Simulation summary

| compound | case | functional | remark | result |
|---|---|---|---|---|
| SiO2 on Si(001) under 1.5% biaxial compression | Si atom (bonded to 1 H at 1.47 Å, 1 O at 1.65 Å and 2 Si at 2.28 to 2.31 Å; bonded to the added O; 1.2 Å into the Si from the interface) at interstitial O (charge 0; 0.1 Å into the Si from the interface) in a stack | PBEsol ΔSCF on HSE06 geometries | atoms' shifts narrowly missed their lab check; one small model of the interface; the frozen core made Si's shifts 12% too large in test molecules | core-level Si 2p binding-energy shift (relative to the same atom without the defect) 0.80 eV; initial-state part of the Si 2p shift (relative to the same atom without the defect) 0.62 eV; final-state (screening) part of the Si 2p shift (relative to the same atom without the defect) 0.18 eV |
| nitrided SiO2 on the polar faces of 4H-SiC | Si atom (bonded to 1 H at 1.74 Å and 4 C at 1.90 to 1.98 Å; bonded to the added H; 3.2 Å into the 4H-SiC from the interface at the Si face (0001) of 4H-SiC) at interstitial H (charge -1; 2.5 Å into the 4H-SiC from the interface at the Si face (0001) of 4H-SiC) in a stack | HSE06 ΔSCF | atoms' shifts narrowly missed their lab check; one small model of the interface; the frozen core made Si's shifts 12% too large in test molecules | core-level Si 2p binding-energy shift (relative to the mean line inside the 4H-SiC without the defect) -0.46 eV |
| monoclinic HfO2(001) on amorphous SiO2 | Si atom (bonded to 3 O at 1.70 to 1.91 Å; 0.0 Å from the defect's centre; 1.4 Å into the amorphous SiO2 from the interface) at a regular Si atom (as a self-trapping site) (charge -2; 1.4 Å into the amorphous SiO2 from the interface) in a stack | HSE06 ΔSCF | atoms' shifts narrowly missed their lab check; one small model of the interface; atoms move off their sites; the frozen core made Si's shifts 12% too large in test molecules | core-level Si 2p binding-energy shift (relative to the same atom without the defect) -1.96 eV |